Computed values

compound; symmetry; case; method; result
Ba2ZnF6; I4/mmm; (103) surface, ending in half a plane of F over F and F; DFT-r2SCAN; "position of filled surface states above the valence band edge 0.29 eV; energy separation of unfilled surface states below the conduction-band bottom 0.46 eV; mean tensile surface stress (τ11 + τ22)/2 0.4 N/m"
LiBH4·H2O; P2_1/c; (100)-oriented surface, top layer H, then H and H, from the bulk band edges; DFT-HSE06; conduction band minimum below the vacuum level 0.11 eV